DFT results

When the band of the Ge-B stretch of BH2 bonded to Ge and Si (mixed with the bend of SiH bonded to B and two Si; skeletal bend at SiH bonded to B and two Si; the lower in wavenumber of 2 such; one mode per cell) at the reacting site after the step BH3(g) → BH2* + H* (at the two atoms of one dimer (bare Si and bare Ge)) on (001) face of silicon (2×1 structure, rest of the surface covered with H) (computational cell 2.4 nm² in area) is calculated with PBEsol (remark: other bonds also changed, which the equation doesn't show; the product may have lower forms), the average interatomic distance in the bonds that stretch is 1.985 Å. When the band of the symmetric C-H stretch of CH2 bonded to C and N (the higher in wavenumber of 2 such; 2 modes per cell) at the reacting site after the step Hf(NEtMe)4 → Hf(NEtMe)3* + NEtMe* on clean Ge(100)-p(2×2) with buckled dimers (computational cell 1.3 nm² in area) is calculated with PBEsol (remark: another conformer than in r2SCAN+rVV10; the product may have lower forms), the average interatomic distance in the bonds that stretch is 1.110 Å. We ran r²SCAN+rVV10 on the band of the Ru-O stretch of O bonded to Ru (one mode per cell) at the reacting site after the step RuO4 → RuO3* + O* on pristine Cu(111) (computational cell 0.9 nm² in area) (remark: the product may have lower forms) and found that its average interatomic distance in the bonds that stretch is 1.668 Å and its Cartesian harmonic force constant k coupling the two atoms along their bond is 40.5 eV/Å². When the band of the antisymmetric N-H stretch of hydrogen-bonded NH2 bonded to Si (4 modes per cell) at the reacting site before the step N-H* + Hf(NMe2)4 → N-Hf(NMe2)3* + HNMe2 on β-Si3N4(10-10) surface terminated with 4.5 NH2 and 4.5 NH per nm² (computational cell 1.3 nm² in area) is calculated with r²SCAN+rVV10, the average interatomic distance in the bonds that stretch is 1.015 Å and the Cartesian harmonic force constant k coupling the two atoms along their bond is 40.3 eV/Å². We ran rev-vdW-DF2 on the band of the antisymmetric Si-O stretch of OH bonded to Si (one mode per cell) at the reacting site before the step (O)2Hf(NEtMe)2* + H2O → (O)2Hf(NEtMe)(OH)* + HNEtMe (earlier: Hf(NEtMe)4 binds at O-H and loses NEtMe as HNEtMe, then the grafted group loses NEtMe as HNEtMe to another O-H) on amorphous SiO2 with 4.1 OH/nm² (computational cell 1.5 nm² in area) (remark: one small patch, and a learned potential made the glass) and found that its average interatomic distance in the bonds that stretch is 1.618 Å. We ran r²SCAN+rVV10 on the band of the C-O stretch of O bonded to C and Ru (the higher in wavenumber of 2 such; one mode per cell) at the reacting site before the step W(CO)5* → W(CO)4* + CO* (earlier: W(CO)6 dissociates at its bond to CO) on pristine Ru(0001) (computational cell 1.0 nm² in area) and found that its average interatomic distance in the bonds that stretch is 1.220 Å and its Cartesian harmonic force constant k coupling the two atoms along their bond is 57.1 eV/Å². When the band of the Al-O stretch of OH bonded to two Al (mixed with the bend of OH bonded to two Al; 3 modes per cell) at the reacting site after the step O-H* + O-MoF5* → (O)2MoF4* + HF (earlier: MoF6 binds at O-H and loses F as HF) on surface-hydroxylated α-Al2O3(0001) with bridge-bonded OH at an areal density of 15.3 nm⁻² (computational cell 1.4 nm² in area) is calculated with PBEsol (remark: the product may have lower forms), the average interatomic distance in the bonds that stretch is 1.806 Å. When the band of the symmetric Hf-O stretch of O bonded to Hf and three La (mixed with the La-O stretch of O bonded to Hf and three La; one mode per cell) at the reacting site after the step O-H* + O-HfCl3* → (O)2HfCl2* + HCl (earlier: HfCl4 binds at O-H and loses Cl as HCl) on hydroxylated hexagonal La2O3(0001), with 10.0 OH per nm² (1.2 nm² cell) is calculated with PBEsol (remark: one of several forms of this termination; the product may have lower forms), the average interatomic distance in the bonds that stretch is 2.008 Å. We ran rev-vdW-DF2 on the band of the antisymmetric As-H stretch of AsH2 bonded to Si (one mode per cell) at the reacting site after the step AsH3(g) → AsH2* + H* (at the two atoms of one dimer (bare Si and bare Si)) on clean Si0.75Ge0.25(001)-2×1 (2.4 nm² cell) (remark: the product may have lower forms) and found that its average interatomic distance in the bonds that stretch is 1.541 Å. When the band of the In-O stretch of O bonded to Ga, In and Sn (mixed with the Sn-O stretch of O bonded to Ga, In and Sn; one mode per cell) at the reacting site before the step O-SnMe3* + H2O → O-SnMe2(OH)* + CH4 (earlier: SnMe4 binds at O-H and loses Me as CH4) on amorphous InGaZnO4 with 6.9 OH per nm² (1.2 nm² cell) is calculated with rev-vdW-DF2 (remark: one small patch, and a learned potential made the glass), the average interatomic distance in the bonds that stretch is 2.167 Å. We ran rev-vdW-DF2 on the band of the O-H stretch of hydrogen-bonded OH bonded to three Hf (one mode per cell) at the reacting site after the step N-H* + HfCl4 → N-HfCl3* + HCl on m-HfO2(001), aminated, with bridging NH2 and bridging OH densities of 3.8 and 3.8 per nm² respectively (computational cell 1.1 nm² in area) (remark: the product may have lower forms) and found that its average interatomic distance in the bonds that stretch is 0.989 Å. We ran rev-vdW-DF2 on the band of the C-C stretch of CH bonded to two C (mixed with the bend of CH bonded to two C and Co; the highest in wavenumber of 4 such; 2 modes per cell) at the reacting site after the step aniline → NHPh* + H* (aniline dissociates at a bond to H) on pristine Co(0001) (computational cell 0.8 nm² in area) (remark: the product may have lower forms) and found that its average interatomic distance in the bonds that stretch is 1.439 Å.